{"compound": "Zr3Ti3Mo4Te3Se7S10", "space_group": "P1", "method": "r2SCAN+rVV10", "net magnetization [μB per atom]": 0.00}
{"compound": "MoTi4Sc3N8", "space_group": "R-3m, no. 166", "method": "r2SCAN", "net magnetization [μB per atom]": 0.04}